{"formula": "defect chalcopyrite ZnGa2S4", "case": "temperature: 300, carriers: holes, doping: 19", "xc": "r2SCAN's bands with HSE06's correction to the gap (with spin-orbit coupling)", "theoretical band gap with spin-orbit coupling [eV]": 3.48}
{"formula": "Rb2CuTaS4", "sg": "Fddd, No. 70", "case": "temperature: 300, bands: hse06, carriers: holes, doping: 19", "xc": "derived from HSE06 and from r2SCAN's bands fitted to HSE06's (with spin-orbit coupling)", "theoretical band gap with spin-orbit coupling [eV]": 3.01}